crystal, space group, functional, real dielectric function ε1(633 nm), imaginary part of the relative permittivity at 633 nm
HfFeIrSn, #216, DFT-r2SCAN, 8.2, 13
Sr2NiZn3, #25, DFT-r2SCAN, -11, 11
AgSnSb2Te4, #10, r2SCAN+rVV10, -19, 40
BaGaBi2, #15, r2SCAN+rVV10, 8.7, 22